wurtzite GaN, Cd–Fe complex (Cd_Ga–Fe_Ga)
functional: hybrid DFT (HSE06)
pairing energy (isolated defects minus complex) for p-type limit, E_F = E_v: 0.39 eV
pairing energy (isolated defects minus complex) for E_F = E_v + E_g/2: 0.07 eV
pairing energy (isolated defects minus complex) for n-type limit, E_F = E_c: -0.37 eV
pairing energy (isolated defects minus complex) for neutral pair from neutral constituents: 0.35 eV

β-Ga2O3, F–Fe complex (F_O–Fe_Ga)
functional: PBE0
pairing energy (isolated defects minus complex) for (F_O–Fe_Ga)²⁺ formed from F_O⁺ + Fe_Ga⁺: -0.31 eV
pairing energy (isolated defects minus complex) for (F_O–Fe_Ga)⁺ formed from F_O⁺ + Fe_Ga⁰: 0.01 eV
pairing energy (isolated defects minus complex) for (F_O–Fe_Ga)⁰ formed from F_O⁺ + Fe_Ga⁻: 0.75 eV

theta-Al2O3, Ga–Ga complex (Ga_Al–Ga_Al)
functional: hybrid DFT (HSE06)
pairing energy (isolated defects minus complex) for p-type limit, E_F = E_v: 0.00 eV
pairing energy (isolated defects minus complex) for E_F = E_v + E_g/2: 0.00 eV
pairing energy (isolated defects minus complex) for neutral pair from neutral constituents: 0.00 eV

α-quartz SiO2 (P3221), As–Hf complex (As_Si–Hf_Si)
functional: PBE0
pairing energy (isolated defects minus complex) for (As_Si–Hf_Si)⁺ formed from As_Si⁺ + Hf_Si⁰: 0.21 eV

orthorhombic HfO2 (Pca21), Al–Ta complex (Al_Hf–Ta_Hf)
functional: PBE0
remark: some electrons of Al_Hf–Ta_Hf(-6) may be the host's own; Al_Hf–Ta_Hf(-6) may not be converged; some electrons of Ta_Hf(-5) may be the host's own; Ta_Hf(-5) may not be converged
pairing energy (isolated defects minus complex) for (Al_Hf–Ta_Hf)⁶⁻ formed from Al_Hf⁻ + Ta_Hf⁵⁻: -0.29 eV

baddeleyite (ZrO2), La–Y complex (La_Zr–Y_Zr)
functional: hybrid DFT (HSE06)
pairing energy (isolated defects minus complex) for E_F = E_v + E_g/2: -0.13 eV
pairing energy (isolated defects minus complex) for n-type limit, E_F = E_c: -0.13 eV
pairing energy (isolated defects minus complex) for neutral pair from neutral constituents: 0.83 eV

cubic Y2O3, Si–vacancy complex (Si_Y–V_Y)
functional: hybrid DFT (HSE06)
remark: Si_Y–v_Y(+2) can rearrange into a lower defect; the host may rearrange around Si_Y–v_Y(+2); a lower state of Si_Y–v_Y(+2) may be missing; the host may rearrange around v_Y(+2); a lower state of v_Y(+2) may be missing
pairing energy (isolated defects minus complex) for Fermi level at the host's own trapped hole's level: 0.13 eV

wurtzite ZnO (P63mc), vacancy–vacancy complex (V_Zn–V_Zn)
functional: hybrid DFT (HSE06)
remark: v_Zn–v_Zn(-4) may not be converged
pairing energy (isolated defects minus complex) for n-type limit, E_F = E_c: -1.41 eV

4H-SiC (P63mc), As–Si complex (As_Si–Si_C)
functional: hybrid DFT (HSE06)
remark: As_Si–Si_C(+1) can rearrange into a lower defect; As_Si–Si_C can rearrange into a lower defect
pairing energy (isolated defects minus complex) for (As_Si–Si_C)⁺ formed from As_Si⁺ + Si_C⁰: 0.65 eV

Si-I, Au–vacancy complex (Au_Si–V_Si)
functional: hybrid DFT (HSE06)
pairing energy (isolated defects minus complex) for p-type limit, E_F = E_v: 2.75 eV
pairing energy (isolated defects minus complex) for E_F = E_v + E_g/2: 3.75 eV
pairing energy (isolated defects minus complex) for neutral pair from neutral constituents: 3.18 eV

zinc-blende InP, P–Si complex (P_In–Si_In)
functional: hybrid DFT (HSE06)
pairing energy (isolated defects minus complex) for p-type limit, E_F = E_v: -0.70 eV
pairing energy (isolated defects minus complex) for E_F = E_v + E_g/2: -0.15 eV
pairing energy (isolated defects minus complex) for n-type limit, E_F = E_c: 0.57 eV
pairing energy (isolated defects minus complex) for neutral pair from neutral constituents: 0.57 eV

h-BN, B–Be complex (B_N–Be_B)
functional: hybrid DFT (HSE06)
pairing energy (isolated defects minus complex) for (B_N–Be_B)⁰ formed from B_N⁰ + Be_B⁰: 2.22 eV
pairing energy (isolated defects minus complex) for (B_N–Be_B)⁻ formed from B_N⁰ + Be_B⁻: -0.03 eV
pairing energy (isolated defects minus complex) for (B_N–Be_B)²⁻ formed from B_N⁻ + Be_B⁻: -1.02 eV